Ba5Sb4 (P21/c), bismuth-on-antimony substitution (7-fold site), substitution level 1/16 by PBEsol -> energy of substitution 0.28 eV
Ni2Al9 (P21/c), mercury-on-aluminum substitution (site 5 of 5), substitution level 1/36 by r2SCAN+SOC (remark: doubtful: it includes the strain energy of another functional's geometry) -> energy of substitution 0.76 eV
Cu11In9 (P2/m), Cd substituting for In (site 1 of 5), 1 in 18 by vdW-DF2 (remark: doubtful: it includes the strain energy of another functional's geometry) -> energy of substitution -0.26 eV
Li2NbO3 (C2/m), Sb substituting for Nb, 1 in 6 by r2SCAN+D3(BJ) -> energy of substitution 5.04 eV